Computed values

At the HSE06+D3 level, C2F6Se in P21/m (at 1.5 GPa) shows a calculated smallest valence-to-conduction band gap at the same k-point of 4.396 eV.
According to PET-OMat-S (machine-learned potential), MgIrSn2 in Cmcm (-3% [001] uniaxial strain) has a V/N of 20.7 Å^3/atom.
At the MS-PBEl level, Be3PbS4 in P-43m shows a formation energy from the elements of -0.57 eV atom⁻¹.
At the PET-MAD-S 1.6 (machine-learned potential) level, Cu3In2Bi in Amm2 shows a V/N of 19.5 Å^3/atom.
According to HSE06, Co6GaAl5 in Cmmm has a calculated bandgap of 0.00 eV.
At the r2SCAN level, La2Mn3ZnGe4 in P-4m2 shows a N(E) within ~0.2 eV of EF of 0.454 states/eV per atom, a spin polarisation in the vicinity of the Fermi level of -35.68 % and a largest local magnetic moment (spin contribution) of 3.638 μB.
At the PBEsol level, Ca4Zr3O10 in I4/mmm (on the lattice of Sr4Zr3O10) shows an optical transition energy (median) of 7.014 eV.
At the PBEsol level, CsRbPdH4 in I-4m2 (remark: doubtful) shows a harmonic mean of the directional hole effective masses of 6.389 m_e.
According to LDA, a two-dimensional crystal of FeCoPI (under an in-plane biaxial strain of +3%) has a N(E) within ~0.2 eV of EF of 0.659 states/eV per atom.
At the rev-vdW-DF2 level, AsS2 in P-3m1 shows a K0 of 40 GPa.
At the rev-vdW-DF2 level, BiIn2GaTe6 in Cm (remark: doubtful) shows a harmonic mean of the directional hole effective masses of 0.427 m_e.
According to HSE06, Co4Al3Ge in P4/mmm (at 10 GPa) has a N(E) within ~0.2 eV of EF of 0.129 states/eV per atom, a spin polarisation in the vicinity of the Fermi level of 13.39 % and a largest local magnetic moment (spin contribution) of 1.003 μB.
According to PET-OMAD-S (machine-learned potential), TaWS5 in C2/c (remark: without LO-TO splitting) has a highest Γ-point phonon frequency of 507 cm-1.
At the HSE06 level, Au5In in P2/m shows a N(E) within ~0.2 eV of EF of 0.239 states/eV per atom and a ΔE relative to R32 of 3.72 meV per atom.
At the r2SCAN level, Gd2Ag2In in P4/mbm (on the lattice of Gd2Ni2In) shows a calculated bandgap of 0.00 eV.
At the PBEsol level, CaIrO3-type Ga2O3 in Cmcm shows a ΔE relative to R-3c of 246.1 meV per atom.